How well do first-principles methods describe Cu2Cd (P63/mmc)?

Lattice constant a
- calculated, PBEsol: 4.969 Å
- experiment: 5.011 Å (MgNi2 type (C36))
- experiment: 5 Å (MgNi2 type)

Lattice constant c
- calculated, PBEsol: 15.86 Å
- experiment: 16.17 Å (MgNi2 type)
- experiment: 16.21 Å (MgNi2 type (C36))